[r2SCAN+rVV10] Zr3Fe4In (C2/m): near-Fermi-level density of states (DOS, window half-width ≈ 0.4 eV) = 0.807 states/eV per atom
[HSE06] SrMgPd(100) surface (Pnma), 11.3 Å thin film: near-Fermi-level density of states (DOS, window half-width ≈ 0.2 eV) = 0.442 states/eV per atom